Computed values

crystal & symmetry & case & functional & remark & log10 of the solubility in B atoms per host atom (400 °C) & log10 of the solubility in B atoms per host atom (800 °C) \\
\hline
CoSi₂ & Fm3̄m & boron in an interstitial position (Bᵢ), host Co forced off its site and replaced there by B, exposed to 1 bar B₂H₆ + 1 bar H₂, compound formation suppressed & RPBE on rescaled r2SCAN geometries & not checked against measurements; the lowest interstitial has a host atom off its site, which may take a high barrier to reach; in the undisturbed crystal it would dissolve less, bind to vacancies much more strongly and perhaps move faster; beyond the dilute limit, so only a formal value & -0.1 & 2.3 \\